DFT results

[DFT-PBEsol] Ca3SnO (Pm-3m, No. 221), same cell size and shape as Sr3SnO: average nearest-neighbor distance = 2.756 Å, ⟨d⟩ from the Ca site to its 2 NNs = 2.545 Å
[DFT (r2SCAN)] Sn2Ge5Si (P3m1, No. 156), +1.2% shear, axes [0001] and [11-20]: average nearest-neighbor distance = 2.505 Å, minimum distance from Si to its nearest neighbors = 2.494 Å, largest Si–ligand distance in the first coordination shell = 2.612 Å
[DFT-PBE] CdHgBr4, freestanding sheet: average nearest-neighbor distance = 2.834 Å, vertical distance between the top and bottom atoms = 3.172 Å, cell length a = 4.096 Å, length of lattice vector b = 7.112 Å, ⟨d⟩ from the Br site to its 3 NNs = 2.847 Å
[rev-vdW-DF2] CoSBr (Pmmn, No. 59), same cell size and shape as RhSBr: average nearest-neighbor distance = 2.324 Å, ⟨d⟩ from the Co site to its 6 NNs = 2.357 Å
[DFT-PBE] In2Ga3AlSb6 (Cm, No. 8), +3.6% shear, axes [010] and [100]: average nearest-neighbor distance = 2.714 Å, minimum distance from In to its nearest neighbors = 2.804 Å, largest In–ligand distance in the first coordination shell = 2.846 Å
[DFT-PBEsol] Ba4Zr2SnPbO12 (I4/mmm, No. 139), +1.12% shear, axes [110] and [001]: average nearest-neighbor distance = 2.247 Å, minimum distance from Ba to its nearest neighbors = 2.935 Å, largest Ba–ligand distance in the first coordination shell = 2.980 Å
[DFT-PBE] NiAs-type MoN (P63/mmc, No. 194), under uniaxial strain of +2% in the [1-100] direction, other dimensions fixed: average nearest-neighbor distance = 2.188 Å, minimum distance from Mo to its nearest neighbors = 2.188 Å, largest Mo–ligand distance in the first coordination shell = 2.193 Å
[PBE+D3(BJ)] trigonal Te (P3221), +0.5% uniaxial strain along [1-100] (remark: doubtful): average nearest-neighbor distance = 2.913 Å, minimum distance from Te to its nearest neighbors = 2.912 Å, largest Te–ligand distance in the first coordination shell = 2.914 Å
[DFT-PBE] Zn2NiO3 (P-3m1, No. 164), (0001) biaxial strain, ε_∥ = -3%, ε_⊥ = 0: average nearest-neighbor distance = 2.097 Å, minimum distance from Zn to its nearest neighbors = 2.111 Å, largest Zn–ligand distance in the first coordination shell = 2.115 Å
[DFT-PBE] Mg2SiSe6S, freestanding sheet, both in-plane lattice constants changed by -0.75% (remark: doubtful: the cells may differ in a second way, such as a distortion that only some of them made, so their differences needn't come from the stated change): average nearest-neighbor distance = 2.352 Å, vertical distance between the top and bottom atoms = 3.419 Å, minimum distance from Si to its nearest neighbors = 2.257 Å, largest Si–ligand distance in the first coordination shell = 2.348 Å
[DFT (r2SCAN)] MoSSe, freestanding sheet, both in-plane lattice constants changed by +3%: average nearest-neighbor distance = 2.467 Å, vertical distance between the top and bottom atoms = 3.273 Å, minimum distance from Se to its nearest neighbors = 2.550 Å, largest Se–ligand distance in the first coordination shell = 2.562 Å
[rev-vdW-DF2] Sn3Ge5Se7Te (Pm, No. 6), +5.4% shear, axes [100] and [010]: average nearest-neighbor distance = 2.647 Å, minimum distance from Se to its nearest neighbors = 2.558 Å, largest Se–ligand distance in the first coordination shell = 2.828 Å
[DFT-PBEsol] Cu3Pb (P-6m2, No. 187), same cell size and shape as Cu3Ge: average nearest-neighbor distance = 2.455 Å, ⟨d⟩ from the Pb site to its 12 NNs = 2.723 Å
[DFT-PBEsol] InScAl2N4 (Cm, No. 8), same cell size and shape as InGaAl2N4: average nearest-neighbor distance = 1.910 Å, ⟨d⟩ from the Sc site to its 4 NNs = 2.019 Å
[DFT-PBEsol] BaClI (F-43m, No. 216), same cell size and shape as SrClI: average nearest-neighbor distance = 3.236 Å, ⟨d⟩ from the Ba site to its 8 NNs = 3.236 Å
[DFT-PBE] Co4GeSi3 (R3, No. 146), +3.38% shear, axes [11-20] and [0001]: average nearest-neighbor distance = 2.323 Å, minimum distance from Co to its nearest neighbors = 2.306 Å, largest Co–ligand distance in the first coordination shell = 2.845 Å
[DFT-PBEsol] LiTl (Fd-3m, No. 227), same cell size and shape as LiCd: average nearest-neighbor distance = 2.857 Å, ⟨d⟩ from the Tl site to its 8 NNs = 2.857 Å
[DFT-PBEsol] InAlN2 (P3m1, No. 156), same cell size and shape as GaAlN2: average nearest-neighbor distance = 1.880 Å, ⟨d⟩ from the In site to its 4 NNs = 2.003 Å
[DFT (r2SCAN)] Ti2N2O (Cmc21, No. 36), (100) biaxial strain, ε_∥ = -3%, ε_⊥ = 0: average nearest-neighbor distance = 1.844 Å, minimum distance from N to its nearest neighbors = 1.889 Å, largest N–ligand distance in the first coordination shell = 1.907 Å
[DFT-PBEsol] Ni3Al (Pm-3m, No. 221), same cell size and shape as Pt3Al: average nearest-neighbor distance = 2.736 Å, ⟨d⟩ from the Ni site to its 12 NNs = 2.736 Å
[DFT-PBEsol] KCo2Mg9 (P6/mmm), on the lattice of KCo2In9: average nearest-neighbor distance = 2.726 Å, average first-shell bond length around the Mg site = 2.973 Å
[DFT-PBEsol] brookite (TiO2), (001) biaxial strain, ε_∥ = +1%, ε_⊥ = 0: average nearest-neighbor distance = 1.886 Å, minimum distance from O to its nearest neighbors = 1.865 Å, largest O–ligand distance in the first coordination shell = 2.072 Å
[DFT-PBE] PtFe2 (P-3m1, No. 164) (remark: doubtful): average nearest-neighbor distance = 2.528 Å
[DFT-PBE] NiPdRh4S8 (F-43m, No. 216), (001) biaxial strain, ε_∥ = +2.4%, ε_⊥ = 0: average nearest-neighbor distance = 2.351 Å, minimum distance from Rh to its nearest neighbors = 2.388 Å, largest Rh–ligand distance in the first coordination shell = 2.431 Å
[DFT-PBEsol] half-Heusler TiCoSb, (111) biaxial strain, ε_∥ = -3%, ε_⊥ = 0: average nearest-neighbor distance = 2.453 Å, minimum distance from Ti to its nearest neighbors = 2.448 Å, largest Ti–ligand distance in the first coordination shell = 2.531 Å
[DFT (LDA)] ScN (Fm-3m), +2% uniaxial strain along [111], other dimensions held: average nearest-neighbor distance = 2.229 Å, minimum distance from N to its nearest neighbors = 2.229 Å, largest N–ligand distance in the first coordination shell = 2.229 Å
[DFT (LDA)] CoNiSnSi (P4mm, No. 99), same cell size and shape as CoNiGeSi: average nearest-neighbor distance = 2.250 Å, ⟨d⟩ from the Sn site to its 6 NNs = 2.401 Å
[rev-vdW-DF2] PbSi2C2Sn (P3m1, No. 156), under uniaxial strain of -3.6% in the [0001] direction, other dimensions fixed: average nearest-neighbor distance = 2.110 Å, minimum distance from Sn to its nearest neighbors = 2.244 Å, largest Sn–ligand distance in the first coordination shell = 2.324 Å
[DFT-PBEsol] WS2, sheet, +2% uniaxial strain in its plane, at right angles to a shortest lattice vector, other dimensions held: average nearest-neighbor distance = 2.401 Å, vertical distance between the top and bottom atoms = 3.113 Å, minimum distance from W to its nearest neighbors = 2.401 Å, largest W–ligand distance in the first coordination shell = 2.415 Å
[DFT-PBEsol] Nb3W2Si3 (P63/mcm, No. 193), same cell size and shape as Zr3W2Si3: average nearest-neighbor distance = 2.646 Å, ⟨d⟩ from the Nb site to its 15 NNs = 3.079 Å
[DFT-PBE] Ga3AlAs2Bi2 (P3m1, No. 156), same cell size and shape as Ga3AlAs2Sb2: average nearest-neighbor distance = 2.530 Å, ⟨d⟩ from the Bi site to its 4 NNs = 2.679 Å
[DFT-PBE] IrCoGeSi (P21, No. 4), under uniaxial strain of +1.5% in the [100] direction, other dimensions fixed: average nearest-neighbor distance = 2.334 Å, minimum distance from Ge to its nearest neighbors = 2.350 Å, largest Ge–ligand distance in the first coordination shell = 3.027 Å